DFT results

formula & symmetry & method & remark & ΔH$_{f}$ [eV/atom] \\
\hline
Li3Sc3Pd2PtSi3 & Imm2 & PBEsol & - & -0.85 \\
Ruddlesden-Popper K$_{3}$Zn$_{2}$F$_{7}$ & - & PBEsol & - & -2.60 \\
Ag2InGaTe4 & I-42m & PBEsol & - & -0.21 \\
ScRh$_{4}$In$_{3}$ & R$\bar{3}$m & PBEsol & - & -0.64 \\
Ag2BiGaSe4 & C2/m & PET-OMat-S (machine-learned potential) & - & -0.25 \\
Pb$_{3}$Sn$_{2}$MgS$_{6}$ & C2/m & r2SCAN & - & -0.73 \\
HfCr$_{4}$Al$_{3}$ & P4/mmm & PET-OMat-S (machine-learned potential) & - & 0.03 \\
Pb$_{4}$CdS$_{2}$Se$_{3}$ & R3m & PET-OMat-S (machine-learned potential) & - & -0.53 \\
ZrHfSi & I4/mmm & TM & - & -0.75 \\
HfZr3Sb2P2 & P3m1 & vdW-DF & doubtful: it includes the strain energy of another functional's geometry & -1.04 \\
RaSiCl6 & R-3 & MS1 & - & -1.62 \\
Cu$_{2}$MnCl$_{4}$ & I$\bar{4}$ & PET-OMat-S (machine-learned potential) & - & -0.85 \\
CdIn$_{2}$SnAs$_{3}$P & P1 & r2SCAN & - & -0.28 \\
Ta$_{2}$MnRu$_{3}$ & P4/mmm & WC & - & -0.22 \\
RbLiTeBr$_{4}$Cl$_{2}$ & C2 & PBEsol & - & -1.17 \\
HfCo2Al5 & I4/mmm & r2SCAN & doubtful: it includes the strain energy of another functional's geometry & -0.48 \\
Sc$_{6}$AlGaO & P4$_{2}$/mmc & HSE06 & doubtful: it includes the strain energy of another functional's geometry & -0.96 \\
CuAu$_{5}$ & C2/m & PBEsol & - & -0.01 \\
LaAu$_{2}$CdGa$_{2}$ & P$\bar{3}$m1 & PBEsol & - & -0.57 \\
AlNb2Mo & Fm-3m & PET-OMat-S (machine-learned potential) & - & -0.08 \\
Ga$_{2}$PSb & P3m1 & r2SCAN & - & -0.28 \\
ScRh4Ga3 & R-3m & MACE-MPA-0 (machine-learned potential) & - & -0.86 \\
HfTi$_{5}$Sn$_{4}$ & P4/m & mBEEF & - & -0.32 \\
MgMnRu2 & R-3m & r2SCAN & - & 0.06 \\